First-principles data

amorphous SiO2 with an OH coverage of 4.1 nm⁻², etch step (*O)2SiF2 + HF(g) + NH3(g) → (*O)SiF3 + *OH + NH3(g) (HF breaking the Si-O back bond, with NH3 as the proton's relay), site with one Si atom initially bonded to two F (1.58, 1.58 Å) and two O (1.59, 1.61 Å), 1.45 nm² surface cell | RPBE//r2SCAN+rVV10 (remark: r2SCAN+rVV10 missed its lab check on barriers; a barrierless path may exist; a better way to the gas may need less; a higher saddle may lie on the way; one patch of a glass that a learned potential made; one site of one small amorphous model; the reference surface relaxed to a lower form; the saddle covers only a later part of the step; the surface is metastable, as it has a lower form) | overall activation energy with desorption included, taken as the largest climb from any state to a later one: 0.84 eV
(100) HfF4 surface, ligand transfer F* + WCl6 → Cl* + WFCl5, which hands Cl to a top Hf atom (originally bonded to 6 F), A = 1.52 nm² per surface cell | r2SCAN+rVV10 (remark: this method missed its lab check on barriers; a more strongly bound state lies off this path) | overall activation energy with desorption included, taken as the largest climb from any state to a later one: 0.88 eV
bulkward diffusion of O at δ-Ni2Si(100) (Ni termination), cell axes b < a < c, 1.9 O per nm², starting at the favoured surface site and ending at the favoured site ≤ 2.15 Å deep | r2SCAN+rVV10 on rescaled rev-vdW-DF2 geometries (remark: not checked against measurements) | overall energy barrier without zero-point correction: 2.73 eV
H migration toward the interior of ruthenium at its stepped (10-15) surface, 9.9 H/nm² (10/cell), weakest-bound adatom, surface → subsurface (≤ 2.15 Å deep), most stable site of each, rest on the surface | RPBE on rescaled rev-vdW-DF2 geometries (remark: not checked against measurements) | overall energy barrier without zero-point correction: 1.06 eV
hydroxylated monoclinic HfO2(-111) with 2.3 terminal and 2.3 bridging OH/nm², reaction O-H* + Si(OEt)4 → O-Si(OEt)3* + EtOH (first ligand exchange), lateral cell area of 1.31 nm² | RPBE//r2SCAN+rVV10 (remark: r2SCAN+rVV10 missed its lab check on barriers; the path ends above the lowest product, and the step's own rise may be far lower) | overall reaction barrier, maximum energy rise from any state to a subsequent state, including product desorption: 1.23 eV
(10-14) MgCl2 surface, ligand transfer Cl* + Hacnac → acnac* + HCl (acnac = 4-iminopent-2-en-2-olate), which hands acnac to a top Mg atom (originally bonded to 5 Cl), A = 1.56 nm² per surface cell | ωB97M-V//r2SCAN+rVV10 (remark: r2SCAN+rVV10 missed its lab check on barriers; the product has a lower form) | overall activation energy with desorption included, taken as the largest climb from any state to a later one: 2.13 eV
N diffusing outward at the Mo(111) surface, most weakly bound atom of a 9.7 atoms/nm² N adlayer (5 per cell), the rest remaining adsorbed, from its most stable site at a depth of 2.15–4.3 Å to its most stable subsurface site within 2.15 Å of the surface | BEEF-vdW on rescaled rev-vdW-DF2 geometries (remark: not checked against measurements; the layer reconstructs the surface, and other reconstructions may be lower; a whole plane shifted sideways, so it may depend on the slab's size; the saddle leads to a state with another adatom moved) | overall energy barrier without zero-point correction: 0.88 eV
O diffusion into the Pt(111) surface, 10.6 at./nm² of adsorbed O (5 per simulation cell), weakest-bound atom migrating from the shallower (≤ 2.15 Å) to the deeper (2.15–4.3 Å) subsurface region, most stable site in each, others as surface spectators | RPBE on rescaled rev-vdW-DF2 geometries (remark: not checked against measurements; the layer reconstructs the surface, and other reconstructions may be lower; the saddle leads to a state with a displaced host atom) | overall energy barrier without zero-point correction: 0.99 eV